DFT results

Formula, Space group, System, Method, Result
Ir1 Sr1 Ta1 (100) surface, "P4/nmm, No. 129", 11.3 Å film, r2SCAN, surface energy 1.5 J/m2
Al5 As6 In1 (100) surface, "C2, No. 5", 6.1 Å film, r2SCAN+D4, ionization energy 5.7 eV
Rh2Pt, Pnma, "(100) surface, 8.1 Å film", AM05, work function 4.5 eV
Au1 Cr1 Se4, "P2/m, No. 10", -, WC, largest spin moment on one atom 3.088 μB